Compound; System; Method; Remark; Result
(001)-oriented SrRuO3/P4mm-BaTiO3/SrRuO3 heterostructure with RuO2-terminated electrodes under short-circuit boundary conditions; 17 cation planes thick, ending in BaO, at -2% biaxial strain, cubic perovskite SrRuO3 strained to fit the film, abrupt single-domain model, planes counted from the interface that the polarization points away from; r2SCAN+rVV10; not checked against measurements; "plane-resolved DOS at E = E_F in cation plane no. 13 3.8e-06 per eV per cation; plane-resolved DOS at E = E_F in cation plane no. 14 0.00058 per eV per cation; plane-resolved DOS at E = E_F in cation plane no. 15 0.00056 per eV per cation; plane-resolved DOS at E = E_F in cation plane no. 16 0.023 per eV per cation; plane-resolved DOS at E = E_F in cation plane no. 17 0.025 per eV per cation"
(001)-oriented SrRuO3/P4mm-PbTiO3/SrRuO3 heterostructure with SrO-terminated electrodes under short-circuit boundary conditions; 21 cation planes thick, ending in TiO2, cubic perovskite SrRuO3 strained to fit the film, abrupt single-domain model, planes counted from the interface that the polarization points away from; r2SCAN+rVV10; not checked against measurements; "plane-resolved DOS at E = E_F in cation plane no. 13 4.2e-07 per eV per cation; plane-resolved DOS at E = E_F in cation plane no. 14 2e-06 per eV per cation; plane-resolved DOS at E = E_F in cation plane no. 15 8.6e-06 per eV per cation; plane-resolved DOS at E = E_F in cation plane no. 16 1.7e-05 per eV per cation; plane-resolved DOS at E = E_F in cation plane no. 17 0.00032 per eV per cation; plane-resolved DOS at E = E_F in cation plane no. 18 0.00023 per eV per cation"
FE KNbO3 (tetragonal, P4mm, (001) orientation) contacted on both sides by VN(001) electrodes shorted together; 17 cation planes thick, ending in NbO2, rock-salt VN strained to fit the film, abrupt single-domain model, planes counted from the interface that the polarization points away from; r2SCAN+rVV10; not checked against measurements; "plane-resolved DOS at E = E_F in cation plane no. 13 0.33 per eV per cation; plane-resolved DOS at E = E_F in cation plane no. 14 0.0051 per eV per cation; plane-resolved DOS at E = E_F in cation plane no. 15 0.41 per eV per cation; plane-resolved DOS at E = E_F in cation plane no. 16 0.0066 per eV per cation; plane-resolved DOS at E = E_F in cation plane no. 17 0.38 per eV per cation"
short-circuited Pd(001)/BaTiO3(001)/Pd(001) capacitor with a tetragonal P4mm film; 17 cation planes thick, ending in BaO, fcc Pd strained to fit the film, abrupt single-domain model, planes counted from the interface that the polarization points away from; r2SCAN+rVV10; not checked against measurements; "plane-resolved DOS at E = E_F in cation plane no. 13 2.7e-06 per eV per cation; plane-resolved DOS at E = E_F in cation plane no. 14 0.00058 per eV per cation; plane-resolved DOS at E = E_F in cation plane no. 15 0.00011 per eV per cation; plane-resolved DOS at E = E_F in cation plane no. 16 0.011 per eV per cation; plane-resolved DOS at E = E_F in cation plane no. 17 0.012 per eV per cation"
short-circuited Pt(001)/PbTiO3(001)/Pt(001) capacitor with a tetragonal P4mm film; 17 cation planes thick, ending in PbO, fcc Pt strained to fit the film, abrupt single-domain model, planes counted from the interface that the polarization points away from; r2SCAN+rVV10; not checked against measurements; "plane-resolved DOS at E = E_F in cation plane no. 13 4.4e-05 per eV per cation; plane-resolved DOS at E = E_F in cation plane no. 14 0.00050 per eV per cation; plane-resolved DOS at E = E_F in cation plane no. 15 0.0015 per eV per cation; plane-resolved DOS at E = E_F in cation plane no. 16 0.0098 per eV per cation; plane-resolved DOS at E = E_F in cation plane no. 17 0.066 per eV per cation"
(001)-oriented SrVO3/P4mm-BaTiO3/SrVO3 heterostructure with SrO-terminated electrodes under short-circuit boundary conditions; 17 cation planes thick, ending in TiO2, cubic perovskite SrVO3 strained to fit the film, abrupt single-domain model, planes counted from the interface that the polarization points away from; r2SCAN+rVV10; not checked against measurements; "plane-resolved DOS at E = E_F in cation plane no. 13 0.10 per eV per cation; plane-resolved DOS at E = E_F in cation plane no. 14 0.0020 per eV per cation; plane-resolved DOS at E = E_F in cation plane no. 15 0.22 per eV per cation; plane-resolved DOS at E = E_F in cation plane no. 16 0.0033 per eV per cation; plane-resolved DOS at E = E_F in cation plane no. 17 0.25 per eV per cation"
short-circuited V(001)/KNbO3(001)/V(001) capacitor with a tetragonal P4mm film; 17 cation planes thick, ending in NbO2, bcc V strained to fit the film, abrupt single-domain model, planes counted from the interface that the polarization points away from; r2SCAN+rVV10; "not checked against measurements; the electrode is strained by up to 5.8%"; "plane-resolved DOS at E = E_F in cation plane no. 13 0.0022 per eV per cation; plane-resolved DOS at E = E_F in cation plane no. 14 0.00018 per eV per cation; plane-resolved DOS at E = E_F in cation plane no. 15 0.013 per eV per cation; plane-resolved DOS at E = E_F in cation plane no. 16 0.0016 per eV per cation; plane-resolved DOS at E = E_F in cation plane no. 17 0.19 per eV per cation"